Simulation summary

crystal & space group & case & method & T$_{C}$ (linear response) [K] & experiment \\
\hline
Fe$_{4}$Ni$_{11}$S$_{16}$ & No. 164 & transition: Curie & r2SCAN linear response, Monte Carlo & 652 & - \\
BrEu$_{2}$N & No. 194 & transition: Curie & the spins' linear response (PBE+U, then classical Monte Carlo) & 85 & - \\
K2NiF4-type FeO$_{4}$Sr$_{2}$ & - & transition: Curie & PBE linear response, Monte Carlo & 527 & - \\
Co8N & Fm-3m & transition: Curie & r2SCAN linear response, Monte Carlo & 1418 & - \\
Co$_{3}$GdNi$_{2}$ & No. 191 & transition: Curie & the spins' linear response (PBE+U, then classical Monte Carlo) & 841 & - \\
Cu2MnO3 & Cmc21 & transition: Curie & r2SCAN linear response, Monte Carlo & 526 & - \\
LiMnNiSi & No. 216 & transition: Curie & r2SCAN linear response, Monte Carlo & 1338 & - \\
NbMn2Co4Ge & P4/mmm & transition: Curie & PBE linear response, Monte Carlo & 892 & - \\
Fe$_{2}$IrSi & No. 216 & transition: Curie & PBE linear response, Monte Carlo & 1055 & - \\
Cr$_{5}$Fe$_{3}$S$_{12}$ & No. 1 & transition: Curie & r2SCAN linear response, Monte Carlo & 289 & - \\
CoNi$_{5}$ & No. 189 & transition: Curie & r2SCAN linear response, Monte Carlo & 1321 & - \\
Co3H & P6322 & transition: Curie & PBE linear response, Monte Carlo & 1555 & - \\
GdCo5 & P6/mmm & transition: Curie & the spins' linear response (PBE+U, then classical Monte Carlo) & 1132 & Curie temperature = 1008 K (crystalline compound) \\
F$_{2}$Ni$_{9}$O$_{8}$ & No. 12 & transition: Curie & r2SCAN linear response, Monte Carlo & 390 & - \\
Fe$_{3}$Mn$_{3}$O$_{8}$ & No. 166 & transition: Curie & r2SCAN linear response, Monte Carlo & 801 & - \\
AsCo$_{4}$Fe$_{3}$ & No. 229 & transition: Curie & PBE linear response, Monte Carlo & 1395 & - \\